First-principles data

formula; symmetry; functional; remark; relative total energy (P4/ncc phase taken as zero) [meV atom⁻¹]
WO3; P-421m; DFT-PBE; doubtful: it includes the strain energy of another functional's geometry; -6.32
WSe3; P6/mmm; DFT-r2SCAN; doubtful: it includes the strain energy of another functional's geometry; 300.4